Simulation summary

| formula | symmetry | measured | theory | remark | result |
|---|---|---|---|---|---|
| Mo3CoP4 | R-3m | - | r2SCAN+rVV10 | - | maximum on-site magnetic moment 1.93 Bohr magnetons; spontaneous magnetization 0.00 T; absolute DOS spin polarization at E_F 0.00 %; energy change from FM to the most stable non-FM ordering -31 meV per magnetic atom |
| Au2 Co2 Se5 | #6 | - | r2SCAN+rVV10 | the magnetic order is undecided | maximum on-site magnetic moment 1.11 Bohr magnetons; spontaneous magnetization 0.13 T; absolute DOS spin polarization at E_F 84 %; energy change from FM to the most stable non-FM ordering 0.0 meV per magnetic atom |
| Fe2 Ga2 Ge3 | #21 | - | r²SCAN | the magnetic order is undecided | maximum on-site magnetic moment 2.79 Bohr magnetons; spontaneous magnetization 0.48 T; absolute DOS spin polarization at E_F 33 %; energy change from FM to the most stable non-FM ordering 0.0 meV per magnetic atom |
| Li1 Mn2 O3 | #2 | - | r2SCAN+U | - | maximum on-site magnetic moment 4.09 Bohr magnetons; spontaneous magnetization 0.00 T; energy change from FM to the most stable non-FM ordering -35.3 meV per magnetic atom |
| Al1 Ga6 Mn6 Si5 | #99 | - | r²SCAN | the magnetic order is undecided | maximum on-site magnetic moment 2.92 Bohr magnetons; spontaneous magnetization 0.02 T; absolute DOS spin polarization at E_F 30 %; energy change from FM to the most stable non-FM ordering -108 meV per magnetic atom |
| Al1 Cr2 Ti1 | #225 | - | r²SCAN | - | maximum on-site magnetic moment 3.17 Bohr magnetons; spontaneous magnetization 0.20 T; absolute DOS spin polarization at E_F 97 %; energy change from FM to the most stable non-FM ordering -112 meV per magnetic atom |
| Co2 Sb2 Se5 | #31 | - | r2SCAN+rVV10 | - | maximum on-site magnetic moment 1.14 Bohr magnetons; absolute DOS spin polarization at E_F 57 % |
| Li1 Na2 Nb2 O6 | #12 | - | r²SCAN | - | maximum on-site magnetic moment 0.19 Bohr magnetons; spontaneous magnetization 0.00 T; energy change from FM to the most stable non-FM ordering -1.4 meV per magnetic atom |
| Cu1 Ge2 O5 | #10 | - | r²SCAN | - | maximum on-site magnetic moment 0.64 Bohr magnetons; spontaneous magnetization 0.00 T; energy change from FM to the most stable non-FM ordering -6 meV per magnetic atom |
| Mn3Si | Pm-3m | Mn3Si (D0_3, Fm-3m): ordered moment = 1.72 μB (for Mn, 4.2 K, C site) | r²SCAN | - | maximum on-site magnetic moment 3.36 Bohr magnetons; spontaneous magnetization 0.37 T; absolute DOS spin polarization at E_F 4 %; energy change from FM to the most stable non-FM ordering -119 meV per magnetic atom |
| Ba3 C1 S1 | #160 | - | r²SCAN | the magnetic order is undecided | maximum on-site magnetic moment 0.10 Bohr magnetons; spontaneous magnetization 0.00 T; absolute DOS spin polarization at E_F 39 %; energy change from FM to the most stable non-FM ordering 3 meV per magnetic atom |
| Li5Fe3Zr2Ti2O15 | C2/c | - | r²SCAN | - | maximum on-site magnetic moment 3.58 Bohr magnetons; spontaneous magnetization 0.00 T; energy change from FM to the most stable non-FM ordering -355 meV per magnetic atom |
| VMoN2 | P63/mmc | - | r²SCAN | - | maximum on-site magnetic moment 1.74 Bohr magnetons; spontaneous magnetization 0.00 T; absolute DOS spin polarization at E_F 0.00 %; energy change from FM to the most stable non-FM ordering -297 meV per magnetic atom |
| Ge1 Ni1 O5 Tl2 | #11 | - | r2SCAN+U | - | maximum on-site magnetic moment 1.70 Bohr magnetons; spontaneous magnetization 0.00 T; energy change from FM to the most stable non-FM ordering -1 meV per magnetic atom |
| Te6 Ti5 | #12 | - | r2SCAN+rVV10 | the magnetic order is undecided | maximum on-site magnetic moment 1.19 Bohr magnetons; spontaneous magnetization 0.03 T; absolute DOS spin polarization at E_F 24 %; energy change from FM to the most stable non-FM ordering -29 meV per magnetic atom |
| Cr1 Nb9 O7 | #123 | - | r2SCANh | the magnetic order is undecided | maximum on-site magnetic moment 2.31 Bohr magnetons; spontaneous magnetization 0.03 T; energy change from FM to the most stable non-FM ordering -31 meV per magnetic atom |
| SnNb2O5 | P2/c | - | r2SCAN+rVV10 | the magnetic order is undecided | maximum on-site magnetic moment 0.33 Bohr magnetons; spontaneous magnetization 0.00 T; absolute DOS spin polarization at E_F 0.00 %; energy change from FM to the most stable non-FM ordering 0.0 meV per magnetic atom |
| La1 Nb1 S4 | #2 | - | r2SCAN+rVV10 | - | maximum on-site magnetic moment 0.28 Bohr magnetons; spontaneous magnetization 0.00 T; absolute DOS spin polarization at E_F 14 %; energy change from FM to the most stable non-FM ordering -8 meV per magnetic atom |
| N1 Y3 | #156 | - | r²SCAN | the magnetic order is undecided | maximum on-site magnetic moment 0.39 Bohr magnetons; spontaneous magnetization 0.00 T; absolute DOS spin polarization at E_F 0.00 %; energy change from FM to the most stable non-FM ordering -5.2 meV per magnetic atom |
| Ag1 F2 Mn1 O4 Sb1 | #2 | - | r2SCAN+U+rVV10 | the magnetic order is undecided | maximum on-site magnetic moment 2.54 Bohr magnetons; spontaneous magnetization 0.00 T; energy change from FM to the most stable non-FM ordering -8.2 meV per magnetic atom |
| Li2 Mn1 Nb2 O5 | #160 | - | HSE06 | - | maximum on-site magnetic moment 3.78 Bohr magnetons; spontaneous magnetization 0.00 T; energy change from FM to the most stable non-FM ordering -324 meV per magnetic atom |
| N4 Ni1 W1 Zr1 | #62 | - | r²SCAN | - | maximum on-site magnetic moment 1.48 Bohr magnetons; spontaneous magnetization 0.00 T; energy change from FM to the most stable non-FM ordering -18 meV per magnetic atom |
| Mn2Co4SiAs | P21/m | - | r²SCAN | - | maximum on-site magnetic moment 3.47 Bohr magnetons; spontaneous magnetization 1.37 T; absolute DOS spin polarization at E_F 28 % |
| Ag1 Cr1 F7 | #11 | - | r2SCAN+U+rVV10 | - | maximum on-site magnetic moment 0.92 Bohr magnetons; spontaneous magnetization 0.00 T; energy change from FM to the most stable non-FM ordering -1.6 meV per magnetic atom |